Simulation summary

formula & system & method & remark & energy of adsorption before the reaction step (negative if bound) [eV] & reaction energy from the separated reactants to the separated products [eV] & reaction energy to the adsorbed products, referenced to the separated reactants, excluding desorption [eV] & product desorption energy [eV] \\
\hline
Si(111), with one CH3 on each top Si atom & etch step (*Si)3Si(CH3) + H2O(g) → (*Si)3Si(OH) + CH4(g) (H2O replacing CH3), surface unit cell of 1.15 nm² & RPBE//r²SCAN+rVV10 & not checked against measurements & 0.05 & -1.04 & -0.98 & -0.06 \\